Computed values

| Crystal | Symmetry | System | Theory | Remark | Result |
|---|---|---|---|---|---|
| In4Ga2As3Sb3 | P3m1, No. 156 | +1% uniaxial strain along [1-100], other dimensions held | r2SCAN meta-GGA | - | mean distance to the nearest neighbour 2.647 Å; shortest distance from As to its first shell of neighbours 2.473 Å; longest distance from As to its first shell of neighbours 2.689 Å |
| HfNiSi | Pnma, No. 62 | on the lattice of HfPtSi | DFT (PBEsol) | - | mean distance to the nearest neighbour 2.526 Å; mean distance from the Ni site to its 4 nearest neighbours 2.456 Å |
| In2Ga2PSbAs2 | Pm | on the lattice of In2Al2PSbAs2 | r2SCAN meta-GGA | - | mean distance to the nearest neighbour 2.510 Å; mean distance from the Ga site to its 4 nearest neighbours 2.514 Å |
| CdGaSn2 | P4/mmm, No. 123 | on the lattice of InGaSn2 | r2SCAN meta-GGA | - | mean distance to the nearest neighbour 3.200 Å; mean distance from the Cd site to its 12 nearest neighbours 3.334 Å |
| Sr2CN2F2 | P-3m1, No. 164 | +1% uniaxial strain along [1-100], other dimensions held | HSE06 hybrid DFT | - | mean distance to the nearest neighbour 1.959 Å; shortest distance from Sr to its first shell of neighbours 2.508 Å; longest distance from Sr to its first shell of neighbours 2.665 Å |
| CrAs2 | C2/m, No. 12 | +4.5% uniaxial strain along [001], other dimensions held | r2SCAN meta-GGA | - | mean distance to the nearest neighbour 2.471 Å; shortest distance from Cr to its first shell of neighbours 2.467 Å; longest distance from Cr to its first shell of neighbours 2.918 Å |
| Sr2TiNbO6 | I4/m, No. 87 | on the lattice of Sr2AlNbO6 | DFT (PBEsol) | - | mean distance to the nearest neighbour 2.066 Å; mean distance from the Ti site to its 6 nearest neighbours 1.936 Å |
| InGa2Al3As6 | P3m1, No. 156 | on the lattice of InGa2Al3P6 | r2SCAN meta-GGA | - | mean distance to the nearest neighbour 2.385 Å; mean distance from the As site to its 4 nearest neighbours 2.401 Å |
| LiKSO4 | I-4, No. 82 | on the lattice of LiAgSO4 | r2SCAN meta-GGA | - | mean distance to the nearest neighbour 1.681 Å; mean distance from the K site to its 4 nearest neighbours 2.577 Å |
| LiTaIrIn | F-43m, No. 216 | on the lattice of LiTaIrAl | r2SCAN meta-GGA | - | mean distance to the nearest neighbour 2.654 Å; mean distance from the In site to its 8 nearest neighbours 2.654 Å |
| NiIr2 | P-3m1, No. 164 | on the lattice of RuIr2 | r2SCAN meta-GGA | - | mean distance to the nearest neighbour 2.669 Å; mean distance from the Ni site to its 12 nearest neighbours 2.686 Å |
| Ca4Ga6O13 | I-43m | on the lattice of Ca4Al6O13 | HSE06 hybrid DFT | - | mean distance to the nearest neighbour 1.898 Å; mean distance from the Ga site to its 4 nearest neighbours 1.815 Å |
| InGaAl2Sb2As2 | Cm, No. 8 | +3.6% uniaxial strain along [010], other dimensions held | HSE06 hybrid DFT | - | mean distance to the nearest neighbour 2.569 Å; shortest distance from Sb to its first shell of neighbours 2.644 Å; longest distance from Sb to its first shell of neighbours 2.821 Å |
| Mn3Ge | I4/mmm, No. 139 | +1% biaxial strain in the (100) plane, other dimensions held | DFT (PBEsol) | not the ground state | mean distance to the nearest neighbour 2.520 Å; shortest distance from Mn to its first shell of neighbours 2.519 Å; longest distance from Mn to its first shell of neighbours 2.606 Å |
| FeSi-type MnSi | - | +2.25% biaxial strain in the (001) plane, other dimensions held | r2SCAN meta-GGA | - | mean distance to the nearest neighbour 2.349 Å; shortest distance from Si to its first shell of neighbours 2.349 Å; longest distance from Si to its first shell of neighbours 2.878 Å |
| Zn3S2Se | R3m, No. 160 | +4.5% biaxial strain in the (0001) plane, other dimensions held | r2SCAN meta-GGA | - | mean distance to the nearest neighbour 2.400 Å; shortest distance from Se to its first shell of neighbours 2.487 Å; longest distance from Se to its first shell of neighbours 2.501 Å |
| NaO3 | P21, No. 4 | +1% uniaxial strain along [001], other dimensions held | r2SCAN meta-GGA | - | mean distance to the nearest neighbour 1.601 Å; shortest distance from O to its first shell of neighbours 1.341 Å; longest distance from O to its first shell of neighbours 1.351 Å |
| Y2H2SeS3 | Pm, No. 6 | +1.5% uniaxial strain along [010], other dimensions held | r2SCAN+D3(BJ) | - | mean distance to the nearest neighbour 2.051 Å; shortest distance from Se to its first shell of neighbours 2.755 Å; longest distance from Se to its first shell of neighbours 2.896 Å |
| RaCd2Sb2 | P-3m1, No. 164 | on the lattice of RaCd2As2 | r2SCAN meta-GGA | - | mean distance to the nearest neighbour 2.901 Å; mean distance from the Sb site to its 4 nearest neighbours 2.805 Å |
| SrO2 | Cmcm, No. 63 | on the lattice of CaO2 | HSE06 hybrid DFT | - | mean distance to the nearest neighbour 1.766 Å; mean distance from the Sr site to its 8 nearest neighbours 2.405 Å |
| KSrRhH6 | F-43m, No. 216 | +3% biaxial strain in the (110) plane, other dimensions held | r2SCAN meta-GGA | - | mean distance to the nearest neighbour 1.907 Å; shortest distance from K to its first shell of neighbours 2.757 Å; longest distance from K to its first shell of neighbours 2.831 Å |
| NbWSbP | Imm2, No. 44 | on the lattice of NbWAsP | r2SCAN meta-GGA | - | mean distance to the nearest neighbour 2.474 Å; mean distance from the Sb site to its 6 nearest neighbours 2.648 Å |
| YTaO4 | Cmc21 | on the lattice of LaTaO4 | HSE06 hybrid DFT | - | mean distance to the nearest neighbour 2.009 Å; mean distance from the Y site to its 9 nearest neighbours 2.612 Å |
| Co4PtAl5 | P4/mmm, No. 123 | +3.38% shear strain between [110] and [001] | r2SCAN meta-GGA | - | mean distance to the nearest neighbour 2.436 Å; shortest distance from Pt to its first shell of neighbours 2.617 Å; longest distance from Pt to its first shell of neighbours 2.805 Å |
| Sc4Ga3N7 | Immm, No. 71 | on the lattice of Sc4In3N7 | r2SCAN meta-GGA | - | mean distance to the nearest neighbour 2.254 Å; mean distance from the Ga site to its 6 nearest neighbours 2.260 Å |
| Ni6Cu2C | Fm-3m | on the lattice of Ni6Zn2C | r2SCAN meta-GGA | - | mean distance to the nearest neighbour 2.013 Å; mean distance from the Cu site to its 12 nearest neighbours 2.555 Å |
| InAl2P2As | I-4m2, No. 119 | -4.5% biaxial strain in the (110) plane, other dimensions held | r2SCAN meta-GGA | - | mean distance to the nearest neighbour 2.352 Å; shortest distance from As to its first shell of neighbours 2.382 Å; longest distance from As to its first shell of neighbours 2.382 Å |
| HfTi2SiC4 | P3m1 | +1.6% biaxial strain in the (0001) plane, other dimensions held | r2SCAN meta-GGA | - | mean distance to the nearest neighbour 2.004 Å; shortest distance from Si to its first shell of neighbours 1.858 Å; longest distance from Si to its first shell of neighbours 2.045 Å |
| NbWSi | Fmmm, No. 69 | on the lattice of HfWSi | r2SCAN meta-GGA | - | mean distance to the nearest neighbour 2.604 Å; mean distance from the Nb site to its 15 nearest neighbours 3.018 Å |
| Sn5SSe3Te | R3m, No. 160 | +1.5% uniaxial strain along [0001], other dimensions held | r2SCAN meta-GGA | doubtful: a control may not isolate what it is meant to, or may not be quite as described | mean distance to the nearest neighbour 2.885 Å; shortest distance from Se to its first shell of neighbours 2.868 Å; longest distance from Se to its first shell of neighbours 3.256 Å |
| RbAgH3 | I4/mmm, No. 139 | on the lattice of KAgH3 | DFT (PBEsol) | - | mean distance to the nearest neighbour 1.936 Å; mean distance from the Rb site to its 12 nearest neighbours 2.839 Å |
| InAl5 | Pmmm, No. 47 | on the lattice of AgAl5 | r2SCAN meta-GGA | - | mean distance to the nearest neighbour 2.695 Å; mean distance from the In site to its 12 nearest neighbours 2.916 Å |